Q: What does r²SCAN+rVV10 give for ZrO2 with the monoclinic P21/c crystal structure (stress-free)?
A: The Zr effective coordination number is 6.7, the average bond length of Zr is 2.142 Å, the O effective coordination number is 3.4 and the average bond length of O is 2.143 Å.